transition-state theory on HSE06-D3(BJ)//r2SCAN+rVV10 predicts that the reaction O-[C3H9Si]* + ZnEt2 → O-ZnEt* + [C3H9Si]Et (ZnEt2 = diethylzinc) at a full inhibitor layer of (dimethylamino)trimethylsilane (bound by SiMe3(NMe2) + H* → SiC3H9* + C2H7N; 2.8 per nm²), less one molecule per cell, on amorphous SiO2 surface bearing 4.1 OH groups per nm² (at a gas pressure of 10 Pa, in a 1.45 nm² simulation cell) (remark: not checked against measurements; one patch of a glass that a learned potential made; the slab has a lower form; with estimated vibrations) has a log10 of the net rate per site in s⁻¹, ignoring competing reactions (150 °C) of -19.9, a log10 of the net rate per site in s⁻¹, ignoring competing reactions (250 °C) of -16.3 and a log10 of the net rate per site in s⁻¹, ignoring competing reactions (350 °C) of -13.8.